Calculated properties

1. Na2RhF5 (space group Cmcm): DFT-r2SCAN average Bader volume of Na 8.8 Å³, average Bader volume of Rh 12.3 Å³, average Bader volume of F 16.2 Å³
2. GeYZn₁₁ (space group C2/m, #12): DFT-r2SCAN average Bader volume of Y 16.5 Å³, average Bader volume of Zn 15.1 Å³, average Bader volume of Ge 19.4 Å³
3. CuNi3S8 (space group R-3): DFT-r2SCAN average Bader volume of Cu 10.8 Å³, average Bader volume of Ni 10.3 Å³, average Bader volume of S 18.0 Å³
4. AlBiCrO₆ (space group P4₂nm, #102): DFT-r2SCAN average Bader volume of Bi 12.3 Å³, average Bader volume of Al 3.3 Å³, average Bader volume of Cr 6.8 Å³, average Bader volume of O 12.1 Å³